Relaxed structures from a DFT study of interstitial Ar at the Frank partial of interstitial type in Si (Fd-3m)

They can include metastable forms and reference structures, such as a clean host or a free molecule. Learned potentials proposed many of the starting structures, and made any amorphous part.

The defect in the dipole's cell (ArSi624, charge -2), relaxed in r2SCAN:
625
Lattice="20.0514 -20.3168 -0.0005 20.2121 20.3168 -0.0013 0 0 15.3992" pbc="T T T"
Si 25.349 -12.392 0.008
Si 25.372 -10.05 0.036
Si 18.642 -9.759 0.015
Si 14.106 -9.162 0.008
Si 20.895 -9.006 0.026
Si 14.136 -6.769 0.04
Si 23.318 5.924 0.04
Si 25.545 6.813 0.036
Si 18.803 9.02 0.024
Si 25.58 9.198 0.004
Si 21.05 9.777 0.007
Si 14.332 10.036 0.037
Si 14.358 12.377 0.008
Si 27.655 -9.524 0.072
Si 27.672 -7.143 0.075
Si 20.934 -6.653 0.054
Si 29.971 -6.697 0.096
Si 23.216 -5.957 0.06
Si 16.37 -5.897 0.056
Si 23.265 -3.577 0.075
Si 16.386 -3.518 0.1
Si 25.555 -2.852 0.065
Si 11.806 -2.808 0.113
Si 18.661 -2.737 0.099
Si 21.023 2.754 0.092
Si 14.16 2.889 0.144
Si 23.296 3.544 0.073
Si 16.445 3.602 0.114
Si 16.493 5.976 0.076
Si 9.773 6.558 0.11
Si 18.77 6.67 0.056
Si 12.045 7.115 0.084
Si 12.052 9.484 0.056
Si 29.989 -4.354 0.15
Si 18.699 -0.365 0.168
Si 20.967 0.382 0.154
Si 9.75 4.163 0.162
Si 14.172 0.471 0.262
Si 11.914 -0.294 0.417
Si 8.305 -1.337 1.48
Si 6.018 -1.135 1.61
Si 5.949 1.126 1.667
Si 19.734 -19.145 1.786
Si 6.401 -4.767 1.845
Si 8.517 -3.633 1.842
Si 35.919 -1.972 1.81
Si 33.82 -1.157 1.782
Ar 28.027 0.479 1.829
Si 33.636 1.102 1.78
Si 31.328 1.217 1.762
Si 3.839 1.957 1.759
Si 37.794 1.974 1.787
Si 22.141 16.016 1.843
Si 22.095 18.357 1.753
Si 19.947 19.161 1.784
Si 24.107 -16.059 1.877
Si 17.54 -15.998 1.867
Si 19.738 -15.202 1.873
Si 26.434 -13.252 1.932
Si 19.744 -12.869 1.905
Si 15.234 -12.243 1.904
Si 21.982 -12.136 1.917
Si 15.26 -9.879 1.93
Si 22.016 -9.798 1.947
Si 10.805 -9.575 1.898
Si 17.493 -9.019 1.943
Si 10.868 -7.198 1.889
Si 33.367 -4.774 1.912
Si 35.654 -4.27 1.884
Si 26.765 3.561 1.949
Si 31.114 3.566 1.872
Si 6.352 4.741 1.895
Si 33.243 4.744 1.87
Si 26.73 6.013 1.933
Si 33.257 7.083 1.888
Si 28.835 7.199 1.895
Si 22.199 9.038 1.933
Si 28.893 9.577 1.894
Si 17.69 9.815 1.946
Si 24.426 9.902 1.921
Si 17.718 12.15 1.915
Si 24.442 12.258 1.889
Si 19.949 12.887 1.895
Si 13.281 13.219 1.937
Si 26.63 13.224 1.869
Si 19.949 15.218 1.864
Si 28.743 -10.448 2
Si 24.295 -9.164 1.961
Si 31.049 -7.612 1.994
Si 24.342 -6.794 1.982
Si 17.526 -6.654 1.975
Si 26.628 -6.155 1.995
Si 12.98 -6.025 1.968
Si 19.792 -5.876 1.983
Si 26.68 -3.731 1.999
Si 12.975 -3.591 2.027
Si 19.831 -3.509 2.012
Si 28.964 -3.063 1.96
Si 22.126 -2.778 2.008
Si 15.232 -2.735 2.032
Si 22.208 -0.402 2.037
Si 24.516 0.368 2.023
Si 17.591 2.798 2.039
Si 24.491 2.759 1.983
Si 19.877 3.532 2.014
Si 19.913 5.895 1.981
Si 13.107 6.195 2.021
Si 22.174 6.676 1.963
Si 15.386 6.819 1.998
Si 8.688 7.492 2.019
Si 15.416 9.18 1.967
Si 10.979 10.362 1.992
Si 17.563 0.422 2.096
Si 10.784 3.156 2.121
Si 13.065 3.793 2.06
Si 15.302 -0.342 2.158
Si 10.871 0.72 2.416
Si 8.824 -0.063 3.341
Si 5.04 -1.925 3.557
Si 7.146 1.598 3.587
Si 20.748 -18.341 3.715
Si 32.673 -1.658 3.717
Si 2.887 -1.154 3.669
Si 36.879 -1.15 3.74
Si 30.974 -0.048 3.719
Si 2.837 1.159 3.685
Si 36.815 1.165 3.718
Si 34.659 1.926 3.677
Si 18.96 18.355 3.726
Si 20.818 -15.998 3.793
Si 23.035 -15.259 3.804
Si 16.438 -15.231 3.794
Si 16.414 -12.907 3.824
Si 23.071 -12.945 3.839
Si 18.631 -12.096 3.833
Si 11.951 -10.234 3.826
Si 9.718 -6.541 3.803
Si 5.195 -4.214 3.76
Si 9.741 -4.153 3.788
Si 32.255 -3.936 3.823
Si 7.435 3.884 3.816
Si 29.954 4.162 3.834
Si 34.478 4.221 3.786
Si 29.978 6.55 3.824
Si 32.105 7.718 3.819
Si 25.591 9.171 3.835
Si 27.747 10.243 3.816
Si 21.061 12.118 3.822
Si 27.802 12.607 3.796
Si 16.632 12.947 3.842
Si 23.271 12.933 3.805
Si 16.666 15.26 3.814
Si 23.236 15.252 3.772
Si 18.876 16.011 3.79
Si 25.351 -12.387 3.857
Si 25.377 -10.044 3.883
Si 18.648 -9.753 3.864
Si 27.66 -9.513 3.917
Si 14.108 -9.161 3.858
Si 20.9 -9 3.875
Si 27.687 -7.132 3.915
Si 14.139 -6.767 3.888
Si 29.983 -6.674 3.905
Si 20.941 -6.647 3.903
Si 23.225 -5.95 3.909
Si 16.374 -5.895 3.903
Si 29.948 -4.323 3.867
Si 23.273 -3.57 3.933
Si 16.394 -3.515 3.946
Si 25.564 -2.854 3.944
Si 18.674 -2.735 3.942
Si 29.077 -1.403 3.854
Si 21.046 2.75 3.93
Si 23.325 3.53 3.911
Si 23.332 5.91 3.882
Si 16.492 5.976 3.924
Si 18.769 6.671 3.901
Si 25.57 6.772 3.859
Si 12.043 7.12 3.948
Si 18.802 9.021 3.872
Si 12.05 9.491 3.932
Si 21.049 9.777 3.852
Si 14.331 10.038 3.893
Si 14.356 12.378 3.868
Si 11.804 -2.809 3.961
Si 18.739 -0.364 3.99
Si 21.029 0.378 3.963
Si 14.159 2.889 3.992
Si 27.89 2.856 4.013
Si 16.443 3.602 3.958
Si 9.749 4.165 4.012
Si 9.772 6.56 3.961
Si 25.567 -0.431 4.083
Si 14.166 0.47 4.105
Si 11.909 -0.295 4.263
Si 27.772 0.387 4.684
Si 8.303 -1.337 5.328
Si 6.017 -1.134 5.459
Si 5.944 1.127 5.518
Si 19.746 -19.142 5.646
Si 33.812 -1.136 5.649
Si 33.743 1.128 5.61
Si 31.471 1.338 5.569
Si 3.834 1.959 5.611
Si 22.103 18.358 5.61
Si 19.958 19.163 5.647
Si 24.109 -16.057 5.726
Si 17.543 -15.992 5.717
Si 19.741 -15.198 5.722
Si 13.065 -13.211 5.743
Si 10.804 -9.571 5.748
Si 10.868 -7.196 5.738
Si 6.401 -4.767 5.692
Si 35.64 -4.264 5.735
Si 8.517 -3.633 5.69
Si 35.909 -1.967 5.677
Si 37.81 1.981 5.652
Si 31.177 3.644 5.741
Si 6.353 4.745 5.745
Si 33.292 4.778 5.731
Si 28.891 9.588 5.745
Si 24.427 9.899 5.749
Si 24.443 12.255 5.725
Si 19.951 12.886 5.745
Si 26.631 13.223 5.714
Si 19.952 15.217 5.715
Si 22.143 16.017 5.693
Si 26.437 -13.246 5.782
Si 19.748 -12.865 5.755
Si 15.249 -12.23 5.755
Si 21.985 -12.132 5.766
Si 28.743 -10.435 5.849
Si 15.266 -9.87 5.78
Si 22.02 -9.794 5.797
Si 24.299 -9.159 5.809
Si 17.497 -9.015 5.792
Si 24.346 -6.788 5.83
Si 17.525 -6.652 5.824
Si 26.635 -6.156 5.84
Si 12.981 -6.025 5.816
Si 19.791 -5.876 5.831
Si 33.343 -4.757 5.753
Si 28.935 -3.008 5.771
Si 19.876 3.531 5.848
Si 19.913 5.894 5.822
Si 26.699 6.071 5.818
Si 22.173 6.677 5.799
Si 15.386 6.819 5.847
Si 28.827 7.213 5.753
Si 22.199 9.038 5.774
Si 15.417 9.179 5.819
Si 17.69 9.815 5.796
Si 17.72 12.149 5.768
Si 13.27 13.237 5.792
Si 31.021 -7.526 5.859
Si 26.67 -3.734 5.857
Si 12.976 -3.591 5.873
Si 19.826 -3.513 5.863
Si 22.116 -2.778 5.865
Si 15.234 -2.736 5.876
Si 22.122 -0.401 5.922
Si 17.57 0.421 5.917
Si 17.59 2.796 5.878
Si 24.451 2.765 5.862
Si 26.694 3.649 5.889
Si 13.064 3.79 5.909
Si 13.107 6.192 5.874
Si 8.69 7.502 5.869
Si 10.967 10.42 5.858
Si 15.306 -0.342 5.991
Si 24.385 0.371 5.957
Si 10.783 3.156 5.97
Si 10.868 0.72 6.263
Si 28.751 -0.65 6.666
Si 8.823 -0.062 7.19
Si 5.048 -1.925 7.409
Si 30.869 0.074 7.409
Si 7.145 1.598 7.436
Si 32.559 -1.593 7.536
Si 2.896 -1.154 7.524
Si 2.838 1.159 7.542
Si 34.676 1.935 7.548
Si 20.75 -18.339 7.577
Si 20.821 -15.995 7.644
Si 5.198 -4.215 7.609
Si 9.741 -4.15 7.636
Si 36.877 -1.146 7.598
Si 36.827 1.168 7.584
Si 27.801 12.615 7.645
Si 23.274 12.931 7.648
Si 23.24 15.25 7.618
Si 18.875 16.01 7.638
Si 18.958 18.353 7.583
Si 23.039 -15.255 7.654
Si 16.453 -15.225 7.652
Si 16.419 -12.902 7.677
Si 23.075 -12.94 7.689
Si 25.356 -12.379 7.707
Si 18.635 -12.094 7.684
Si 11.95 -10.229 7.677
Si 25.381 -10.033 7.733
Si 18.648 -9.752 7.714
Si 14.108 -9.159 7.707
Si 20.9 -9 7.724
Si 14.136 -6.767 7.738
Si 9.718 -6.538 7.652
Si 32.259 -3.883 7.671
Si 7.436 3.884 7.665
Si 29.945 4.176 7.679
Si 34.497 4.23 7.651
Si 23.307 5.933 7.733
Si 29.975 6.562 7.675
Si 18.769 6.669 7.745
Si 25.527 6.841 7.712
Si 32.106 7.724 7.668
Si 18.804 9.019 7.719
Si 25.571 9.217 7.685
Si 21.05 9.777 7.697
Si 14.329 10.043 7.742
Si 27.744 10.254 7.667
Si 21.064 12.117 7.669
Si 14.352 12.384 7.715
Si 16.629 12.949 7.692
Si 16.661 15.263 7.66
Si 27.667 -9.5 7.768
Si 27.675 -7.111 7.77
Si 20.937 -6.648 7.752
Si 29.935 -6.514 7.764
Si 23.22 -5.953 7.759
Si 16.37 -5.898 7.752
Si 29.929 -4.081 7.759
Si 23.267 -3.574 7.788
Si 16.385 -3.519 7.795
Si 11.805 -2.809 7.808
Si 25.557 -2.849 7.804
Si 18.66 -2.739 7.791
Si 18.678 -0.367 7.84
Si 20.935 0.384 7.815
Si 21.006 2.756 7.782
Si 14.159 2.885 7.838
Si 16.442 3.6 7.802
Si 23.273 3.555 7.763
Si 16.493 5.974 7.77
Si 9.773 6.561 7.809
Si 12.042 7.127 7.795
Si 12.046 9.503 7.774
Si 25.49 -0.424 7.94
Si 14.169 0.468 7.946
Si 27.846 2.898 7.852
Si 9.75 4.165 7.861
Si 11.911 -0.296 8.107
Si 27.69 0.437 8.394
Si 8.309 -1.335 9.179
Si 6.023 -1.135 9.311
Si 5.949 1.126 9.37
Si 33.662 1.137 9.438
Si 31.373 1.328 9.382
Si 19.739 -19.144 9.507
Si 6.403 -4.764 9.543
Si 8.52 -3.631 9.54
Si 35.848 -1.951 9.506
Si 33.734 -1.124 9.473
Si 3.84 1.96 9.464
Si 37.801 1.979 9.523
Si 22.146 16.01 9.543
Si 22.108 18.353 9.46
Si 19.964 19.162 9.497
Si 24.109 -16.055 9.577
Si 17.551 -15.994 9.571
Si 19.746 -15.2 9.575
Si 13.062 -13.211 9.592
Si 26.438 -13.245 9.631
Si 19.746 -12.867 9.606
Si 15.246 -12.231 9.605
Si 21.982 -12.137 9.617
Si 15.263 -9.872 9.63
Si 22.012 -9.801 9.647
Si 10.804 -9.566 9.599
Si 17.494 -9.018 9.642
Si 10.866 -7.192 9.589
Si 33.344 -4.746 9.596
Si 35.637 -4.255 9.579
Si 31.161 3.644 9.585
Si 6.354 4.746 9.594
Si 33.285 4.777 9.581
Si 26.668 6.135 9.644
Si 28.822 7.227 9.601
Si 22.192 9.049 9.626
Si 28.889 9.597 9.595
Si 17.693 9.813 9.644
Si 24.413 9.926 9.604
Si 17.722 12.147 9.615
Si 24.438 12.273 9.579
Si 19.954 12.884 9.595
Si 13.263 13.246 9.633
Si 26.631 13.228 9.566
Si 19.953 15.215 9.564
Si 28.743 -10.434 9.696
Si 24.29 -9.17 9.661
Si 31.007 -7.492 9.677
Si 24.321 -6.803 9.684
Si 17.519 -6.656 9.674
Si 26.603 -6.178 9.7
Si 12.98 -6.024 9.666
Si 19.783 -5.882 9.68
Si 26.63 -3.764 9.73
Si 12.972 -3.592 9.724
Si 19.812 -3.519 9.713
Si 22.097 -2.783 9.714
Si 15.227 -2.737 9.727
Si 22.031 -0.406 9.747
Si 17.574 2.797 9.73
Si 24.406 2.785 9.695
Si 19.852 3.538 9.701
Si 26.629 3.738 9.678
Si 19.901 5.9 9.674
Si 13.109 6.191 9.719
Si 22.156 6.69 9.652
Si 15.388 6.817 9.695
Si 8.692 7.502 9.718
Si 15.419 9.178 9.665
Si 10.961 10.442 9.687
Si 28.894 -3.08 9.811
Si 15.284 -0.345 9.845
Si 17.535 0.422 9.773
Si 24.253 0.386 9.751
Si 10.786 3.155 9.819
Si 13.067 3.789 9.757
Si 10.878 0.719 10.114
Si 28.709 -0.638 10.411
Si 8.831 -0.063 11.041
Si 30.806 0.048 11.249
Si 5.051 -1.927 11.26
Si 7.154 1.598 11.285
Si 20.752 -18.341 11.43
Si 32.515 -1.606 11.381
Si 2.9 -1.155 11.372
Si 36.853 -1.149 11.424
Si 2.841 1.158 11.392
Si 36.764 1.165 11.432
Si 34.592 1.917 11.402
Si 18.94 18.354 11.417
Si 20.82 -15.997 11.497
Si 23.038 -15.258 11.506
Si 16.448 -15.234 11.499
Si 16.413 -12.91 11.527
Si 23.071 -12.945 11.54
Si 18.628 -12.1 11.535
Si 11.948 -10.23 11.526
Si 9.719 -6.535 11.504
Si 5.199 -4.216 11.461
Si 9.742 -4.149 11.489
Si 32.272 -3.904 11.527
Si 7.438 3.885 11.515
Si 29.929 4.172 11.515
Si 34.491 4.219 11.497
Si 29.972 6.559 11.52
Si 32.101 7.723 11.515
Si 25.563 9.238 11.533
Si 27.743 10.26 11.519
Si 21.064 12.117 11.523
Si 27.801 12.619 11.498
Si 23.276 12.929 11.508
Si 16.629 12.951 11.535
Si 23.24 15.249 11.474
Si 16.66 15.265 11.504
Si 18.873 16.01 11.484
Si 25.352 -12.387 11.557
Si 25.374 -10.044 11.584
Si 18.642 -9.758 11.565
Si 27.66 -9.518 11.618
Si 14.106 -9.161 11.558
Si 20.893 -9.008 11.575
Si 27.664 -7.136 11.62
Si 14.134 -6.768 11.589
Si 20.925 -6.656 11.604
Si 29.936 -6.582 11.623
Si 23.206 -5.963 11.613
Si 16.367 -5.9 11.603
Si 23.243 -3.584 11.643
Si 16.379 -3.521 11.646
Si 18.651 -2.74 11.642
Si 20.988 2.759 11.628
Si 27.765 2.984 11.585
Si 23.249 3.566 11.606
Si 23.297 5.944 11.58
Si 16.493 5.974 11.624
Si 18.769 6.669 11.603
Si 25.509 6.871 11.553
Si 12.043 7.128 11.634
Si 18.804 9.019 11.572
Si 12.046 9.506 11.605
Si 21.05 9.778 11.554
Si 14.33 10.042 11.585
Si 14.351 12.384 11.555
Si 29.962 -4.192 11.66
Si 25.527 -2.855 11.656
Si 11.806 -2.808 11.662
Si 18.651 -0.368 11.69
Si 25.322 -0.423 11.678
Si 20.893 0.387 11.659
Si 14.16 2.885 11.692
Si 16.442 3.6 11.66
Si 9.752 4.165 11.71
Si 9.774 6.561 11.658
Si 14.172 0.468 11.808
Si 11.914 -0.295 11.965
Si 27.429 0.581 12.015
Si 8.31 -1.336 13.03
Si 6.024 -1.135 13.162
Si 5.955 1.126 13.217
Si 19.723 -19.145 13.347
Si 35.85 -1.956 13.341
Si 33.732 -1.145 13.305
Si 33.569 1.114 13.303
Si 31.248 1.241 13.277
Si 3.846 1.959 13.311
Si 22.1 18.355 13.303
Si 19.954 19.161 13.333
Si 24.11 -16.057 13.427
Si 17.539 -16 13.422
Si 19.737 -15.204 13.426
Si 13.052 -13.227 13.437
Si 10.804 -9.566 13.449
Si 10.868 -7.192 13.44
Si 6.403 -4.766 13.396
Si 35.643 -4.261 13.428
Si 8.519 -3.633 13.392
Si 37.778 1.972 13.358
Si 31.151 3.591 13.414
Si 6.355 4.743 13.444
Si 33.27 4.756 13.417
Si 28.824 7.227 13.447
Si 28.89 9.597 13.444
Si 24.442 12.261 13.44
Si 19.952 12.885 13.444
Si 26.631 13.225 13.42
Si 19.951 15.217 13.412
Si 22.143 16.013 13.393
Si 26.437 -13.249 13.481
Si 19.74 -12.872 13.456
Si 15.238 -12.241 13.453
Si 21.977 -12.142 13.467
Si 28.742 -10.442 13.549
Si 15.259 -9.879 13.48
Si 22.008 -9.806 13.497
Si 24.285 -9.179 13.511
Si 17.49 -9.023 13.493
Si 31.024 -7.545 13.528
Si 24.319 -6.815 13.533
Si 17.515 -6.66 13.525
Si 26.602 -6.196 13.545
Si 12.981 -6.023 13.518
Si 19.777 -5.886 13.533
Si 33.356 -4.764 13.453
Si 24.394 2.781 13.52
Si 26.602 3.782 13.468
Si 19.908 5.897 13.532
Si 26.659 6.161 13.472
Si 22.165 6.684 13.515
Si 15.388 6.818 13.546
Si 22.196 9.044 13.484
Si 15.418 9.179 13.513
Si 17.691 9.814 13.494
Si 24.422 9.908 13.473
Si 10.968 10.406 13.532
Si 17.72 12.148 13.461
Si 13.272 13.23 13.481
Si 26.662 -3.788 13.565
Si 12.975 -3.59 13.577
Si 19.802 -3.524 13.563
Si 22.081 -2.787 13.565
Si 15.231 -2.735 13.582
Si 21.986 -0.412 13.584
Si 17.558 0.422 13.646
Si 24.185 0.377 13.564
Si 17.584 2.798 13.589
Si 19.866 3.534 13.566
Si 13.067 3.789 13.606
Si 13.109 6.19 13.563
Si 8.691 7.496 13.569
Si 28.989 -3.293 13.681
Si 15.299 -0.342 13.708
Si 10.785 3.155 13.67
Si 10.876 0.719 13.967
Si 27.552 0.49 14.412
Si 8.83 -0.064 14.893
Si 28.966 -1.334 15.037
Si 5.044 -1.926 15.107
Si 7.153 1.597 15.136
Si 2.891 -1.155 15.218
Si 30.9 -0.072 15.212
Si 2.84 1.157 15.234
Si 34.572 1.905 15.238
Si 20.752 -18.343 15.265
Si 20.818 -16 15.344
Si 16.431 -15.24 15.349
Si 5.196 -4.215 15.311
Si 9.742 -4.151 15.339
Si 32.629 -1.657 15.27
Si 36.855 -1.152 15.263
Si 25.486 -0.419 15.343
Si 36.752 1.161 15.272
Si 27.83 2.898 15.251
Si 29.938 4.155 15.33
Si 34.469 4.208 15.344
Si 27.802 12.612 15.35
Si 23.237 15.25 15.324
Si 18.875 16.012 15.333
Si 18.943 18.355 15.259
Si 23.036 -15.261 15.354
Si 16.406 -12.915 15.376
Si 23.069 -12.948 15.389
Si 18.624 -12.102 15.384
Si 11.95 -10.234 15.374
Si 9.718 -6.539 15.355
Si 32.281 -3.943 15.387
Si 7.436 3.883 15.366
Si 29.979 6.545 15.361
Si 32.102 7.718 15.361
Si 27.746 10.25 15.372
Si 21.061 12.117 15.374
Si 16.632 12.947 15.384
Si 23.273 12.93 15.36
Si 16.665 15.261 15.354
